First-principles data

silicon, complex formed by Pt on a lattice site and Se on a lattice site, charge +1, spin 1/2, about C1 symmetry, nucleus: Se with 3 Si at 2.43 Å and 1 Pt at 2.52 Å, part of the defect, 2.52 Å from the atom with the most spin
functional: DD-PBE0 on HSE06 geometries
remark: sensitive to the k-mesh; rough, as it's sensitive to the k-mesh; the isotropic part lacks core polarization
isotropic ⁷⁷Se hyperfine coupling a: -14.0 MHz
axial ⁷⁷Se hyperfine coupling b (A∥ = a + 2b): -2.79 MHz